Within r2SCAN meta-GGA, the 12 Zn atoms in amorphous ternary oxide containing indium and zinc in a mole ratio of 5 to 1 (defect-free, quenched sample 7) (remark: not checked against measurements; a learned potential made the glass) is found to have a site-averaged Zn 1s binding energy shift ΔE$_{B}$ neglecting final-state effects for the 8 atoms with a first coordination shell of 4 O, relative to the overall Zn average of 0.09 eV and a site-averaged Zn 1s binding energy shift ΔE$_{B}$ neglecting final-state effects for the 4 atoms with a first coordination shell of 5 O, relative to the overall Zn average of -0.17 eV. the reaction (Cp)* → cyclo[CCHCHCHCH]* + H* on Al-terminated Ni2Al3(10-11) was studied in harmonic transition-state theory on RPBE//rev-vdW-DF2 (remark: a much lower path may exist), where its base-10 logarithm of the forward reaction rate constant in s⁻¹ at 200 °C equals -3.4, its base-10 logarithm of the forward reaction rate constant in s⁻¹ at 300 °C equals -0.5, its base-10 logarithm of the forward reaction rate constant in s⁻¹ at 400 °C equals 1.6 and its log10 of the reverse rate coefficient in s⁻¹ per surface site at 300 °C, for unit coverages of the reacting species equals -2.4. Within PBEsol on r²SCAN geometries, Rh migration by the vacancy mechanism in TiSi2 (Cmcm) (on Si's site, paired with a vacancy of Si, axes a < c < b) (remark: not checked against measurements; activation energies built on it missed their lab check) is found to have a migration barrier within the (010) plane of 1.16 eV, an upper bound on the migration barrier for three-dimensional diffusion of 2.50 eV and an E$_{saddle}$,max (solute hops) − E$_{min}$ (solute–vacancy pair) of 1.16 eV. the Ag monomer at an A step (square microfacet) on Al(111) was studied in transition-state theory on r²SCAN+rVV10 (remark: this method missed its lab check on barriers), where its hopping rate per path along the step edge, at its foot, at 25 °C equals 1.3e+06 s⁻¹, its hopping rate per path along the step edge, at its foot, at 100 °C equals 2.5e+07 s⁻¹, its hopping rate per path along the step edge, at its foot, at 250 °C equals 7.1e+08 s⁻¹ and its hopping rate per path along the step edge, at its foot, at 400 °C equals 4.5e+09 s⁻¹. A Fe$_{Ga}$-Ca$_{Ga}$ pair in wurtzite gallium(III) nitride (P6$_{3}$mc) (charge -1, spin 5/2, about Cs symmetry) was studied in PBEsol on HSE06 geometries, where its spin population summed over all Ca atoms equals 0.02 electrons, its spin population summed over all Fe atoms equals 3.77 electrons, its spin population summed over all Ga atoms equals 0.18 electrons and its spin population summed over all N atoms equals 1.03 electrons. An O atom (neighbours Zn at 1.87 Å (which has 3 O), Zn at 1.95 Å (3 O), Zn at 1.98 Å (4 O); 3.16 Å from the defect) at an O vacancy with one H 2.0 Å away (charge 0; as H on metal; the missing O was bonded to 4 Zn; the metals nearest to the vacant site are Zn at 1.9 Å, Zn at 1.9 Å, Zn at 2.3 Å, Zn at 2.4 Å and Zn at 3.4 Å) in amorphous ternary oxide containing indium and zinc in a mole ratio of 1 to 5 was studied in r2SCAN meta-GGA (remark: not checked against measurements; a learned potential made the glass; it may ionize in a larger cell; this form is never the stable one in HSE06), where its ¹⁷O Fermi contact term equals -70.9 MHz, its smallest-magnitude ¹⁷O A-tensor principal component equals -59.2 MHz, its intermediate-magnitude principal component of the oxygen-17 hyperfine interaction equals -59.8 MHz and its principal ¹⁷O HFCC (largest in magnitude) equals -93.5 MHz. an interstitial Ni atom in low-density a-SiO$_{2}$ (charge +1, Fermi level at mid-gap, mean over cells' lowest sites) was studied in r²SCAN+rVV10 on r²SCAN geometries (remark: not checked against measurements; the glass is a bond-switching model), where its solution energy relative to bulk Ni equals 2.45 eV and its insertion energy relative to an isolated Ni atom equals -2.40 eV. Within HSE06 hybrid DFT, a V$_{O}$-Cu$_{Zn}$ pair in wurtzite zinc(II) oxide (P6$_{3}$mc) (net spin 1 μB at charge 0 and 0 μB at charge -1) (remark: one charge is never the lowest (negative U); the carrier changes its orbital on the way; from an extrapolated curve; such barriers missed their lab check, and real ones can be far lower) is found to have an E$_{b}$,p (classical, CC diagram, q = -1 before capture) of 0.22 eV. a free-standing (001) film of 7 cation layers cut from polar orthorhombic (Pca21) Hf0.5Zr0.5O2 (polar axis c, Hf and Zr in alternate planes, bare, faces named by its polarization as cut) was studied in r²SCAN on r²SCAN+rVV10 geometries (remark: not checked against measurements; the film left that phase as it relaxed, and what it became depends on the search), where its surface excess energy per unit area relative to the parent crystal, averaged over both sides equals 1.469 J m⁻² and its vacuum level (VL) offset of the +P face with respect to the −P face equals 0.07 eV. Within HSE06 on r²SCAN geometries, an O atom (bonded to 3 In; 3.56 Å from the defect) at interstitial H (charge -1; as H on metal; nearest metals Zn at 1.7 Å, In at 2.0 Å, Zn at 2.5 Å, In at 3.1 Å and In at 3.3 Å) in amorphous ternary oxide containing indium and zinc in a mole ratio of 2 to 1 (remark: such values missed their lab check; a learned potential made the glass; usually not the lowest form at this charge; includes a lasting rearrangement of the glass) is found to have a ¹⁷O quadrupolar coupling constant C_Q of 5.02 MHz. Within RPBE on r²SCAN geometries, a Ni$_{Al}$ center in AuAl$_{2}$ (purple gold) (Fm$\bar{3}$m) (rich limits set by the pure elements or spontaneous vacancies, ignoring other compounds) (remark: not checked against measurements) is found to have a solution energy of Ni under Au-rich conditions, relative to bulk Ni of 0.33 eV and a solution energy of Ni under Al-rich conditions, relative to bulk Ni of 0.96 eV. A V$_{O}$-N$_{O}$ pair in α-aluminum oxide (net spin 0 μB at charge +1 and 1 μB at charge 0) was studied in DD-r²SCAN (remark: such values missed their lab check), where its classical (Franck-Condon) emission energy for radiative electron capture at charge +1 equals 3.40 eV, its Franck-Condon photoionization energy for electron release from charge 0 equals 6.57 eV, its vertical emission energy for radiative hole capture at charge state 0 equals 3.58 eV and its vertical valence-band-to-defect transition energy, initial charge +1 equals 6.75 eV. Within r²SCAN ΔSCF on r²SCAN+rVV10 geometries, a C atom (in C4H12NSi; bonded to 3 H and N; one of 2 alike) of the adsorbed product of the step O-H* + SiMe2(NMe2)2 → O-SiMe2(NMe2)* + HNMe2 on amorphous SiO$_{2}$ bearing 4.1 OH groups per square nanometer (coverage 0.69 per nm²) (remark: not checked against measurements; one small patch, and a learned potential made the glass; the surface is metastable, as it has a lower form; the product may have lower forms) is found to have a C 1s BE shift referenced to C attached to 3 H and one N in BDMADMS vapor of 0.21 eV. A Ga atom (bonded to 5 O; 3.02 Å from the defect) at an O vacancy (charge 0; the missing O was bonded to 3 Ga; nearest metals Ga at 1.5 Å, Ga at 1.5 Å, Ga at 2.4 Å, Ga at 3.0 Å and Ga at 3.0 Å) in amorphous ternary oxide containing indium and gallium in a mole ratio of 1 to 2 was studied in r2SCAN meta-GGA (remark: such values missed their lab check; a learned potential made the glass), where its ⁷¹Ga C_Q equals -6.9 MHz and its η (EFG) equals 0.10. Within DLPNO-CCSD(T)/CBS//B3LYP-D4 plus ωB97M-V/SMD solvation, acidic Zr–N hydrolysis of ZrF$_{3}$-NH$_{2}$ (oxidized Zr nitride surface cluster) with H$_{3}$O⁺(aq) (3 further explicit waters, etchant at 1 mol/L, hydrolysis) (remark: this method missed its lab check; the change with temperature is unreliable; the metal has fewer neighbors than in many solids, so may react far more easily than its film; the metal may hold too few waters; ωB97M-V's barriers on metals are below measured ones) is found to have a log10 of the pseudo-first-order Eyring rate constant per bond in s⁻¹ at 80 °C and 1 mol/L etchant of 6.1 and a log10 of the pseudo-first-order Eyring rate constant per bond in s⁻¹ at 160 °C and 1 mol/L etchant of 7.5. Within HSE06 on r²SCAN geometries, an In atom (neighbours O at 2.07, 2.15, 2.18, 2.22, 2.23 and 2.33 Å; nearest metal Zn at 2.99 Å; 4.77 Å from the defect) at an O vacancy holding one H (charge 0; as H on metal; the missing O was bonded to 2 In and 2 Zn; nearest metals In at 2.0 Å, Zn at 2.1 Å, In at 2.2 Å, Zn at 2.2 Å and Zn at 3.5 Å) in amorphous In-Ga-Zn oxide (In:Ga:Zn = 1:1:2) (remark: a learned potential made the glass; this form is never the stable one in HSE06) is found to have a s-channel spin population in the atom's projector augmented-wave sphere of 0.002 electrons, an on-site p spin magnetisation within the PAW radius of 0.000 electrons and a d-projected spin population within the atomic PAW sphere of 0.000 electrons.